Calculated properties

Calculations on CoAgAl2 (P4/mmm) (under -2.4% of biaxial strain in the (001) plane (on the ordered crystal's own axes)) with DFT (PBEsol) yield a DOS near EF (about ±0.4 eV) of 0.395 states/eV per atom, a near-EF spin polarization of 9.57 % and a largest local spin magnetic moment μ_spin of 0.424 μ_B.